Simulation summary

Task: estimate the r²SCAN result for rhombohedral ordered Mg0.75Zn0.25O (R-3m, No. 166).
Answer: Δa/a_0 in percent at a ΔV/V_0 of 1% 0.34 and percentage change in lattice constant c for a volume change of 1% 0.33